Calculated properties

At the LAK + Landauer transport level, the Σ3 (111)[1-10] symmetric tilt grain boundary (coherent twin) in fcc Rh (remark: the same calculation in r2SCAN missed its lab check) shows a specific resistance (resistance × area) of 0.0671 fΩ m², a mean probability of electron backscattering at the interface of 13.0 % and a Landauer–Büttiker conductance per unit area of 1.945 ×10¹⁵ S/m².
At the r2SCAN + Landauer transport level, the Σ5 (210)[001] symmetric tilt grain boundary in rock-salt TiC (remark: this method missed its lab check on pure metals' clean boundaries; may not be converged) shows a specific resistance (resistance × area) of 12.4 fΩ m², a mean probability of electron backscattering at the interface of 79.8 % and a Landauer–Büttiker conductance per unit area of 0.06420 ×10¹⁵ S/m².
According to LAK + Landauer transport, the fcc Cu(111) / about 5 Å of melt-quenched TiN / fcc Cu(111) junction (the lowest in energy of 3 small samples, listed from the bottom up, close-packed rows parallel, the two leads aligned) (remark: the same calculation in r2SCAN missed its lab check on sharp joins of pure metals; a learned potential made the glass; the film has reacted with the leads) has a specific resistance (resistance × area) of 2.48 fΩ m², a mean probability of electron backscattering at the interface of 73.5 % and a Landauer–Büttiker conductance per unit area of 0.2961 ×10¹⁵ S/m².
At the PBEsol + Landauer transport level, the Σ11 (77-1)/(-5-57)[1-10] asymmetric tilt grain boundary in fcc Al (remark: the same calculation in r2SCAN missed its lab check) shows a specific resistance (resistance × area) of 0.350 fΩ m², an average probability that an electron coming from the (77-1) grain is reflected of 33.4 %, an average probability that an electron coming from the (-5-57) grain is reflected of 34.4 % and a Landauer–Büttiker conductance per unit area of 0.9676 ×10¹⁵ S/m².
At the LAK + Landauer transport level, the Σ15 (5-12)[11-2] symmetric tilt grain boundary in fcc Ag (remark: the same calculation in r2SCAN missed its lab check) shows a specific resistance (resistance × area) of 0.121 fΩ m², a mean probability of electron backscattering at the interface of 9.59 % and a Landauer–Büttiker conductance per unit area of 0.7944 ×10¹⁵ S/m².
At the PBEsol + Landauer transport level, the fcc Cu(111) / C54 TiSi2(001) junction (stack given bottom-up, 13 surface cells matched to 4, strains of up to 2.4%, close-packed rows twisted 15° from one crystal to the next, shortest axis a, longest axis c) (remark: the same calculation in r2SCAN missed its lab check on sharp joins of pure metals; an idealized interface) shows a specific resistance (resistance × area) of 1.87 fΩ m², a R̄ (incident from bottom Cu) of 72.2 %, a mean R for electrons entering the interface from the upper TiSi2 of 43.3 % and a Landauer–Büttiker conductance per unit area of 0.3084 ×10¹⁵ S/m².
At the r2SCAN + Landauer transport level, the Rh(111) (fcc)/PtSi(010) (MnP-type) contact (lower crystal first, 16:3 ratio of surface cells, max. strain 2.2%, 8° between close-packed directions of adjacent crystals) (remark: this method missed its lab check on sharp joins of pure metals; an idealized interface; it has moments that may be an artifact) shows a specific resistance (resistance × area) of 1.75 fΩ m², a R̄ (incident from bottom Rh) of 85.7 %, a mean R for electrons entering the interface from the upper PtSi of 24.8 % and a Landauer–Büttiker conductance per unit area of 0.3153 ×10¹⁵ S/m².
According to r2SCAN + Landauer transport, the Σ35 (513)[11-2] symmetric tilt grain boundary in fcc Ir (remark: this method missed its lab check) has a specific resistance (resistance × area) of 0.514 fΩ m², a mean probability of electron backscattering at the interface of 51.1 % and a Landauer–Büttiker conductance per unit area of 0.9944 ×10¹⁵ S/m².